DFT results

WSSe, two-dimensional (2D) nanosheet | GGA-PBE (remark: doubtful) | electron affinity (EA) 4.06 eV